When Rb2IBrF2 (Cmcm) is calculated with PBEsol, the conduction-band effective mass is 0.82 m₀.